{"formula": "β-phase Si3N4 (0001) surface with areal densities of 6.0 NH2/nm² and 6.0 NH/nm²", "case": "band of the N-H stretch of hydrogen-bonded NH bonded to two Si (one mode per cell) at the reacting site after the step N-H* + HfBr4 → N-HfBr3* + HBr, slab model with a cell area of 1.5 nm²", "xc": "rev-vdW-DF2", "remark": "the product may have lower forms", "average bond length for the stretching mode [angstrom]": 1.047}